Simulation summary

r²SCAN+rVV10 gives the Ir(110)/P21/c-Hf<sub>0.5</sub>Zr<sub>0.5</sub>O<sub>2</sub>(001)/Ir(110) heterostructure in short circuit (8 cation planes thick, ordered alloy, clamped to the polar phase's lattice, twofold axis a along the polar phase's long axis, fcc Ir strained to fit the film, abrupt single-domain model, at the narrower of its two interfaces) (remark: not checked against measurements) an areal density of contacts between zirconium in the film and iridium in the electrode of 7.6 per nm², a minimum Zr(film)–Ir(electrode) interatomic distance d<sub>min</sub> of 3.04 Å and an average contact length d<sub>avg</sub> from zirconium in the film to iridium in the electrode of 3.25 Å.